Computed values

When paraelectric lithium metaniobate is calculated with a calculation of effective masses (r²SCAN on HSE06's structure, without spin-orbit coupling), the effective hole mass mh* along the direction of smallest mass is 2.77 m_0, the hole effective mass in the heaviest direction is 2.80 m_0, the vertical energy spacing from the valence band edge to the next band below is 0.25 eV, the smallest splitting between the lowest and next conduction bands near the conduction band minimum is 0.00 eV and the closest approach in energy of the top valence band to the next lower band around the VBM is 0.00 eV.
When KMgSb (space group No. 129) is calculated with a calculation of effective masses (r²SCAN on HSE06's structure, without spin-orbit coupling), the effective hole mass mh* along the direction of smallest mass is 0.42 m_0, the vertical energy spacing from the valence band edge to the next band below is 0.00 eV, the smallest splitting between the lowest and next conduction bands near the conduction band minimum is 0.18 eV, the closest approach in energy of the top valence band to the next lower band around the VBM is 0.00 eV and the average effective mass of the heavier carrier (r2SCAN) is 0.64 m_0.
When zirconium(IV) selenide (ZrSe₂) (space group No. 164) is calculated with a calculation of effective masses (r²SCAN on HSE06+D3's structure, without spin-orbit coupling), the effective hole mass mh* along the direction of smallest mass is 0.16 m_0, the hole effective mass in the heaviest direction is 1.44 m_0, the vertical energy spacing from the valence band edge to the next band below is 0.21 eV, the smallest splitting between the lowest and next conduction bands near the conduction band minimum is 2.38 eV, the closest approach in energy of the top valence band to the next lower band around the VBM is 0.13 eV and the magnitude of the exchange splitting of the conduction band edge is 0.00 eV.
When hafnium(IV) selenide (HfSe₂) (space group No. 164) is calculated with a calculation of effective masses (r²SCAN on HSE06+D3's structure, without spin-orbit coupling), the effective hole mass mh* along the direction of smallest mass is 0.17 m_0, the hole effective mass in the heaviest direction is 1.56 m_0, the vertical energy spacing from the valence band edge to the next band below is 0.16 eV, the smallest splitting between the lowest and next conduction bands near the conduction band minimum is 2.77 eV and the closest approach in energy of the top valence band to the next lower band around the VBM is 0.08 eV.